Task: estimate the PBEsol at r²SCAN's lattice result for Si_Ga–Oᵢ in monoclinic InGaZnO₄ in P2/m (Ga and Zn ordered in rows, charge -1, C1 symmetry, local vibrational mode: the highest of 4) (remark: its lab check passed, but had no case like this).
Answer: harmonic wavenumber 890 cm-1

Task: estimate the HSE06-D3(BJ)//r²SCAN+rVV10 result for the reaction O-H* + Mo(C6H6)2 → O-Mo(C6H6)(C6H6·H)* at a full inhibitor layer of bis(dimethylamino)dimethylsilane (bound by SiMe2(NMe2)2 + H* → SiC4H12N* + C2H7N; 2.1 per nm²), less one molecule per cell, on a-SiO₂ with a surface OH coverage of 4.1 per nm² (slab cell with a surface area of 1.45 nm²) (remark: not checked against measurements; a structure isn't fully relaxed; one patch of a glass that a learned potential made; the reference layer relaxed to a lower form; the slab has a lower form).
Answer: reaction energy (from the separated reactants to the adsorbed products) -0.28 eV

Q: What does one-shot HSE06 on r²SCAN+rVV10 orbitals and geometries give for a vacuum-separated Hf₀.₅Zr₀.₅O₂ (110) slab containing 8 cation layers and constructed from the monoclinic structure (space group P21/c) (Hf and Zr on alternate atomic planes, top and bottom surfaces each with 1 × (2 F in place of one O) per 38 Å² cell) (remark: not checked against measurements; the k-mesh can miss a band edge)?
A: The electron affinity (from the bulk band edge, face with the higher vacuum level) is 3.64 eV and the electron affinity (from the bulk band edge, face with the lower vacuum level) is 3.60 eV.

Task: estimate the ωB97M-V//ωB97X-D3(BJ) result for bond cleavage in gaseous WCl₅(SH)⁻ yielding WCl₄(SH)⁻ and a neutral Cl atom (remark: not checked against measurements; far from the other functionals).
Answer: dissociation energy at 0 K 2.49 eV

Q: What does hybrid DFT (HSE06) give for V_O in a-Ga₂O₃ (sample #4, 180 atoms) (remark: a learned potential made the glass; not checked against measurements; the RPA puts such levels lower in energy; corrected for the glass's own relaxation)?
A: The transition level below conduction band (+2/0, between each charge's most stable site) is 0.32 eV.

Task: estimate the LAK + a wind-force scattering model result for the exchange of a solute Rh atom with a neighboring Ag vacancy in cubic Ag in Fm3̄m (2.9 Å hop along (0, 0.5, 0.5) in fractional coordinates) (remark: the same calculation in r2SCAN missed its lab check).
Answer: electron-wind coefficient K, the wind's effective charge times the resistivity (negative if pushed along the electron flow) (current along the jump) -320 μΩ cm

Q: What does HISS + transition-state theory with a kT/h prefactor give for a Si dangling bond (backed by three Si, a centre of the Pb family) near the interface of HfO2/SiO2 on Si(110) (0.9 Å into the Si from interface 1, the upper (110) face of Si against SiO2, total charge 0, reaction: Si• + H2 → Si-H + H) (remark: one path at one site in one model; the released atom ends up bonded, not free; the same calculation in HSE06 missed its lab check)?
A: The log10 of the zero-point-corrected forward rate per second (at 125 °C) is -2.3, the log10 of the zero-point-corrected forward rate per second (at 400 °C) is 4.2, the log10 of the zero-point-corrected reverse rate per second (at 125 °C) is 3.6 and the log10 of the zero-point-corrected reverse rate per second (at 400 °C) is 7.6.

Q: What does r²SCAN+rVV10 give for Ca-doped polar orthorhombic Hf₀.₅Zr₀.₅O₂ (Pca2₁) with Ca on 3.12% of cation sites and charge-compensating vacancies on 1.56% of O sites ((001) epitaxial film, +3% biaxial strain, alloy modeled by one Zr₁₆Hf₁₅CaO₆₃ SQS)?
A: The density is 7.655 g/cm³ and the effective polar phonon frequency is 269 cm-1.